double perovskite LiSr2ReO6 [I4/m] by r2SCAN → net spin moment 0.00 Bohr magnetons per atom
NbIn7S2 [P-3m1] by r2SCAN → net spin moment 0.00 Bohr magnetons per atom